First-principles data

crystal & symmetry & functional & result \\
\hline
rhombohedral ZnAlAsS & R3m & r2SCANh & calculated band gap 2.4 eV \\
tetragonal silver copper aluminum telluride (AgCuAl2Te4) & I-4 & DFT-HSE06 & calculated least direct gap 2.07 eV; calculated band gap with spin-orbit coupling 1.86 eV \\